Simulation summary

Calculations on Cs₂Rb₂RhO₄ (Cm) with GGA-PBEsol yield an atomic volume of 22 Å³/atom.